With harmonic transition-state theory on r²SCAN+rVV10//rev-vdW-DF2, we obtain for the reaction IrO(EtCp)* → IrO* + (EtCp)* on Ir(100) (remark: the same calculation in rev-vdW-DF2 missed its lab check on barriers) a log10 kb (s⁻¹ per site, unit coverages) at 300 °C of -3.3.